{"compound": "bare Si(100), with buckled dimers (p(2×2)) versus amorphous HfO2 with 6.7 OH per nm²", "system": "initial uptake of PCl3 with no inhibitor, precursor at 10 Pa", "method": "transition-state theory on HSE06-D3(BJ)//r2SCAN+rVV10 (no better than guessing on published processes)", "remark": "r2SCAN+rVV10 missed its lab check on sticking probabilities; first steps on ideal surfaces, not a film's selectivity; one patch of a glass that a learned potential made; this approach missed its lab check on selectivity; uptake on bare Si may be too high", "log10[r_uptake(bare Si)/r_uptake(HfO2)] at 400 °C": 1.9, "log10[r_uptake(bare Si)/r_uptake(HfO2)] at 500 °C": 3.1}